Computed values

CoGe2 (space group P-62m) by r2SCAN+rVV10 => density of states within about 0.2 eV of the Fermi level 0.588 states/eV per atom, largest spin moment on one atom 1.041 μB
ScInGaN3 (space group P3m1), external pressure of 12 GPa by DFT-PBEsol => lowest optical phonon at the zone centre (negative if imaginary) 128.0 cm⁻¹, mean lattice thermal conductivity at 300 K 11.83 W/(m K), lattice thermal conductivity across the c axis at 300 K 12.05 W/(m K), lattice thermal conductivity along the c axis at 300 K 11.38 W/(m K), mean lattice thermal conductivity at 300 K with a single isotope of each element 11.88 W/(m K)
CaO2 (space group I41/amd) by PET-MAD-S 1.6 (machine-learned potential) => volume 17 Å³ per atom
TaPt5 (space group C2/m), ε_biax = -1.5% in the (001) plane by DFT-r2SCAN => volume 15 Å³ per atom
AcAgOSe (space group P4/nmm) by DFT-r2SCAN => energy of formation -2.2 eV per atom
Pb4SSe2Te (space group P4mm) by DFT-r2SCAN => hole mass (harmonic mean over directions) 0.390 m_e
AcScTeO6 (space group P312), +2% uniaxial deformation along [0001] by MACE-MPA-0+D3(BJ) (machine-learned potential) (remark: without LO-TO splitting) => top optical phonon 675 cm⁻¹
ScNbS4 (space group C2/m) by MACE-MPA-0 (machine-learned potential) => energy of formation -1.1 eV per atom
Lu3InC2F4 (space group Cm) by DFT-r2SCAN => mean electron mass 0.51 electron masses
Ni3AgN (space group Pm-3m), ε_biax = +1.5% in the (001) plane by r2SCAN+rVV10 => net moment 0.2 μB per atom
PtRhCu10 (space group C2/m) by N12 => density of states within about 0.4 eV of the Fermi level 0.391 states/eV per atom, energy of mixing from RhCu5 and PtCu5 in the Cmmm structure 2.363 meV/atom
Ta2Ti3Mn (space group R-3m) by HSEsol => calculated band gap 0.0 eV
Cr2Rh (space group Fd-3m) by DFT-HSE06 => density of states within about 0.2 eV of the Fermi level 0.416 states/eV per atom, shear modulus (Hill average) 142.0 GPa, Young's modulus (Hill average) 365.5 GPa, elastic constant C11 435.4 GPa, elastic constant C12 210.8 GPa, elastic constant C44 166.2 GPa
SnAs2Se4 (space group R-3m) by rVV10 => volume 25 Å³ per atom
Ca2La2Ru (space group P4/mmm) by AM05 => density of states within about 0.4 eV of the Fermi level 0.984 states/eV per atom
AlGa3N4 (space group P-43m) by PET-MAD-S 1.6 (machine-learned potential) => energy of mixing from AlN and GaN in the F-43m structure -0.437 meV/atom